Simulation summary

Q: What does DFT-HSE06 give for N_O in low-density a-InGaZnO$_{4}$ (4.75 g/cm³) (Fermi energy at the conduction band edge, ½N$_{2}$ and ½O$_{2}$ reference states, O site formerly bound to Ga (1.83 Å), Zn (2.00 Å), In (2.06 Å)) (remark: a learned potential made the glass; not checked against measurements, and a related check on crystals missed; one site in one model)?
A: The charged-state formation energy (q = +1) is 5.81 eV and the charged-state formation energy (q = -1) is 3.88 eV.

Task: estimate the RPBE//rev-vdW-DF2 result for Si$_{2}$* on Al-terminated RuAl(100) (remark: the same calculation in rev-vdW-DF2 missed its lab check).
Answer: ΔE$_{f}$ [SiH$_{4}$(g)/H$_{2}$(g) reference] 0.17 eV